1. Ba2Sr2Ga12Al3In [I4mm]: PBEsol enthalpy of formation -0.4 eV atom⁻¹
2. Sb₂AsTeSe [C2/m, no. 12]: r²SCAN+D3(BJ) enthalpy of formation -0.1 eV atom⁻¹
3. Sr2PbZr3F18 [Immm]: PBEsol enthalpy of formation -3.6 eV atom⁻¹
4. Ti2TaSi6 [C222]: r²SCAN-L (remark: doubtful: it includes the strain energy of another functional's geometry) enthalpy of formation -0.4 eV atom⁻¹
5. Sc3RhPt3 [R-3]: OFR2 (remark: doubtful: it includes the strain energy of another functional's geometry) enthalpy of formation -1.1 eV atom⁻¹
6. Pd₂NiSn₄ [R-3m, no. 166]: LDA (remark: doubtful: it includes the strain energy of another functional's geometry) enthalpy of formation -0.3 eV atom⁻¹
7. Ag₄Ga₄Se₇S [P1, no. 1]: HSE06 enthalpy of formation -0.6 eV atom⁻¹
8. Y₃ScAl₂In₂N₈ [P2/m, no. 10]: MACE-MPA-0 (machine-learned potential) enthalpy of formation -1.0 eV atom⁻¹
9. Ta2Nb4MoW5 [Cm]: r2SCAN enthalpy of formation -0.1 eV atom⁻¹
10. GeSe [R-3m, no. 166]: WC (remark: doubtful: it includes the strain energy of another functional's geometry) enthalpy of formation -0.3 eV atom⁻¹ [lab value: GeSe (Pnma): formation enthalpy -50.3 kJ/mol (298.15 K, fluorine combustion calorimetry)]
11. Mg₂PbSiP₄ [I-4, no. 82]: r²SCAN+D3(BJ) enthalpy of formation -0.4 eV atom⁻¹
12. Ag4Cd2Si2SeSTe6 [P1]: PET-OMAD-S (machine-learned potential) enthalpy of formation -0.2 eV atom⁻¹
13. Mg₃PtAu₂ [P4/mmm, no. 123]: BEEF-vdW (remark: doubtful: it includes the strain energy of another functional's geometry) enthalpy of formation -0.6 eV atom⁻¹
14. Ti4CuBi2 [I4/mcm]: PBEsol enthalpy of formation -0.2 eV atom⁻¹
15. Sc₄S₅Se [C2/m, no. 12]: r2SCAN enthalpy of formation -2.1 eV atom⁻¹
16. Pt3TeSe5 [R3]: mBEEF (remark: doubtful: it includes the strain energy of another functional's geometry) enthalpy of formation -0.4 eV atom⁻¹